Calculated properties

RPBE//rev-vdW-DF2 predicts that the reaction Ru(dmpd)2* → Ru(CH3C(CH)CHC(CH2)CH3)(dmpd)* + H* on Ru(0001) precovered with 10.1 H per nm² (1.59 nm² cell, dmpd: 2,4-dimethylpentadienyl) (remark: the search may have missed a lower arrangement of the layer; the reactant is unbound in this method, so this means little) has an activation barrier from the adsorbed reactant of 0.47 eV.